DFT results

When D022 TaNi3 [I4/mmm] is calculated with PBE, the mean density of states in a window of roughly ±0.2 eV centred on EF is 0.373 states/eV per atom and the average Fermi velocity is 4.383 10⁵ m/s.

When Ta2CSi [Pmm2] (on the lattice of W2CSi) is calculated with PBE, the mean density of states in a window of roughly ±0.2 eV centred on EF is 0.586 states/eV per atom and the average Fermi velocity is 3.616 10⁵ m/s.

When CaGa [Cmcm] (with the lattice vectors of CaSi) is calculated with PBE, the mean density of states in a window of roughly ±0.2 eV centred on EF is 0.694 states/eV per atom and the average Fermi velocity is 3.986 10⁵ m/s.

When L10 TiAl ((001)-plane biaxial strain: +3%, cell clamped out of plane) is calculated with r2SCAN, the mean density of states in a window of roughly ±0.2 eV centred on EF is 0.843 states/eV per atom, the average Fermi velocity is 3.931 10⁵ m/s, the direction-averaged Drude plasma frequency is 4.813 eV, the intraband plasma energy for polarisation parallel to the basal plane is 4.998 eV, the c-axis unscreened plasma energy is 4.421 eV and the directionally averaged resistivity–mean free path product is 9.367 10⁻¹⁶ Ω m².

We ran r2SCAN on α-Pt2Si ((001)-plane biaxial strain: +3%, cell clamped out of plane) and found that its mean density of states in a window of roughly ±0.2 eV centred on EF is 0.334 states/eV per atom, its average Fermi velocity is 8.341 10⁵ m/s, its direction-averaged Drude plasma frequency is 6.920 eV, its intraband plasma energy for polarisation parallel to the basal plane is 5.933 eV, its c-axis unscreened plasma energy is 8.558 eV and its directionally averaged resistivity–mean free path product is 11.21 10⁻¹⁶ Ω m².

We ran PBEsol on Hf3CN2 [P-3m1] and found that its mean density of states in a window of roughly ±0.2 eV centred on EF is 0.258 states/eV per atom.

We ran PW91 on V2CN [P3m1] (with the lattice vectors of Nb2CN) and found that its mean density of states in a window of roughly ±0.2 eV centred on EF is 1.084 states/eV per atom, its average Fermi velocity is 1.839 10⁵ m/s, its degree of spin polarisation around EF is 24.65 % and its largest on-site spin moment is 1.320 μB.

When NiRu [P4/mmm] is calculated with AM05, the mean density of states in a window of roughly ±0.2 eV centred on EF is 1.348 states/eV per atom, the average Fermi velocity is 3.703 10⁵ m/s, the direction-averaged Drude plasma frequency is 7.557 eV, the intraband plasma energy for polarisation parallel to the basal plane is 7.764 eV, the c-axis unscreened plasma energy is 7.123 eV and the directionally averaged resistivity–mean free path product is 4.338 10⁻¹⁶ Ω m².

We ran PBE+SOC on PtAl [I41/amd] (with the lattice vectors of PtCu) and found that its mean density of states in a window of roughly ±0.2 eV centred on EF is 0.235 states/eV per atom and its average Fermi velocity is 8.447 10⁵ m/s.

We ran LDA on BaSi [Cmcm] and found that its mean density of states in a window of roughly ±0.2 eV centred on EF is 0.363 states/eV per atom and its average Fermi velocity is 3.580 10⁵ m/s.

We ran PBEsol on TaWMo2 [Fm-3m] and found that its mean density of states in a window of roughly ±0.2 eV centred on EF is 0.454 states/eV per atom, its average Fermi velocity is 7.348 10⁵ m/s, its G_VRH is 124.3 GPa, its Hill Young's modulus EH is 324.2 GPa, its elastic stiffness coefficient c11 is 486.4 GPa and its elastic stiffness coefficient c12 is 170.8 GPa.

When NbAgCuAl [P4mm] is calculated with PBE, the mean density of states in a window of roughly ±0.2 eV centred on EF is 0.313 states/eV per atom and the average Fermi velocity is 6.197 10⁵ m/s.

We ran PBE on LaNi2P2 [I4/mmm] and found that its mean density of states in a window of roughly ±0.2 eV centred on EF is 0.393 states/eV per atom.

When RuRh [R-3m] is calculated with PBEsol, the mean density of states in a window of roughly ±0.2 eV centred on EF is 0.987 states/eV per atom, the average Fermi velocity is 6.256 10⁵ m/s, the direction-averaged Drude plasma frequency is 9.401 eV, the intraband plasma energy for polarisation parallel to the basal plane is 9.689 eV, the c-axis unscreened plasma energy is 8.798 eV and the directionally averaged resistivity–mean free path product is 4.064 10⁻¹⁶ Ω m².

We ran PBEsol on L12 TiPd3 [Pm-3m] (remark: doubtful) and found that its mean density of states in a window of roughly ±0.2 eV centred on EF is 0.324 states/eV per atom.

When alpha-Sn [Fd-3m] ((110)-plane biaxial strain: +1.6%, cell clamped out of plane) is calculated with PBEsol, the mean density of states in a window of roughly ±0.2 eV centred on EF is 0.087 states/eV per atom, the E_strain is 4.643 meV/atom and the mean in-plane normal stress in the tension-positive convention is 1.447 GPa.

We ran r2SCAN on Nb3Ir [Pm-3n] and found that its mean density of states in a window of roughly ±0.2 eV centred on EF is 0.557 states/eV per atom.

We ran PBEsol on YGa2 [P6/mmm] (-1.5% (11-20) biaxial strain) (remark: doubtful: the average over energy may be far from the value at the Fermi level itself, and can even change the other way) and found that its mean density of states in a window of roughly ±0.2 eV centred on EF is 0.425 states/eV per atom.

We ran PBE on vacancy-ordered double perovskite Cs2WCl6 [Fm-3m] and found that its mean density of states in a window of roughly ±0.2 eV centred on EF is 1.483 states/eV per atom.

We ran r2SCAN on B2 LuAu (+1.5% (001) biaxial strain) and found that its mean density of states in a window of roughly ±0.2 eV centred on EF is 0.466 states/eV per atom, its average Fermi velocity is 7.689 10⁵ m/s, its direction-averaged Drude plasma frequency is 6.181 eV, its intraband plasma energy for polarisation parallel to the basal plane is 6.234 eV, its c-axis unscreened plasma energy is 6.076 eV and its directionally averaged resistivity–mean free path product is 11.10 10⁻¹⁶ Ω m².

When LiTiO2 [I41/amd] is calculated with PBEsol, the mean density of states in a window of roughly ±0.2 eV centred on EF is 0.295 states/eV per atom, the G_VRH is 136.2 GPa, the Hill Young's modulus EH is 328.5 GPa, the elastic stiffness coefficient c11 is 474.9 GPa, the elastic stiffness coefficient c12 is 97.91 GPa and the elastic stiffness coefficient c13 is 65.72 GPa.

When SnAu5 [F-43m] is calculated with PBE+D3(BJ), the mean density of states in a window of roughly ±0.2 eV centred on EF is 0.562 states/eV per atom.

When LaAuSn [P63mc] is calculated with r²SCAN+D3(BJ)-ATM (remark: doubtful), the mean density of states in a window of roughly ±0.2 eV centred on EF is 0.120 states/eV per atom.

We ran PBE on hexagonal NbB2 (+1% (11-20) biaxial strain) and found that its mean density of states in a window of roughly ±0.2 eV centred on EF is 0.368 states/eV per atom, its average Fermi velocity is 7.718 10⁵ m/s, its direction-averaged Drude plasma frequency is 8.216 eV, its directionally averaged resistivity–mean free path product is 6.174 10⁻¹⁶ Ω m², its E_strain is 3.412 meV/atom and its mean in-plane normal stress in the tension-positive convention is 5.934 GPa.

When beta-LiAl (+2% uniaxial deformation along [110], cell otherwise fixed) is calculated with PBE+D3(BJ), the mean density of states in a window of roughly ±0.2 eV centred on EF is 0.169 states/eV per atom, the average Fermi velocity is 5.560 10⁵ m/s, the E_strain is 2.056 meV/atom and the uniaxial stress σ (positive in tension) is 2.211 GPa.

When CaRh2P2 [I4/mmm] (on the lattice of KRh2P2) is calculated with PBEsol, the mean density of states in a window of roughly ±0.2 eV centred on EF is 0.524 states/eV per atom.

We ran LDA on CuAl3 [I4/mmm] and found that its mean density of states in a window of roughly ±0.2 eV centred on EF is 0.352 states/eV per atom and its average Fermi velocity is 12.01 10⁵ m/s.

We ran AM05 on Ag3Sn [Pm-3m] and found that its mean density of states in a window of roughly ±0.2 eV centred on EF is 0.316 states/eV per atom and its average Fermi velocity is 11.33 10⁵ m/s.

We ran revPBE on NbWC [P4/nmm] and found that its mean density of states in a window of roughly ±0.2 eV centred on EF is 0.510 states/eV per atom.

We ran r²SCAN+SOC on TiTaWC3 [I4mm] and found that its mean density of states in a window of roughly ±0.2 eV centred on EF is 0.292 states/eV per atom, its direction-averaged Drude plasma frequency is 6.200 eV, its intraband plasma energy for polarisation parallel to the basal plane is 7.081 eV, its c-axis unscreened plasma energy is 3.881 eV, its directionally averaged resistivity–mean free path product is 9.421 10⁻¹⁶ Ω m² and its basal-plane resistivity scaling figure of merit (ρ0λ) is 7.387 10⁻¹⁶ Ω m².

When IrAgNiAl3 [P4mm] is calculated with WC, the mean density of states in a window of roughly ±0.2 eV centred on EF is 0.256 states/eV per atom.

We ran PBEsol on AlNbC2 [P3m1] and found that its mean density of states in a window of roughly ±0.2 eV centred on EF is 0.186 states/eV per atom, its average Fermi velocity is 3.952 10⁵ m/s, its G_VRH is 70.66 GPa, its Hill Young's modulus EH is 188.7 GPa, its elastic stiffness coefficient c11 is 295.2 GPa and its elastic stiffness coefficient c12 is 201.1 GPa.